Simulation summary

* Ba2ZrTiN4 (P4mm, #99), +2.4% biaxial strain in the (001) plane: PBEsol volume 17 Å3/atom